When VCrB (#46) is calculated with PBEsol (remark: doubtful: the cell and its end members may not have kept one structure), the energy of mixing ΔE_mix (reference states: Cr2B and V2B, both in space group I4/mcm) is -13.13 meV/atom.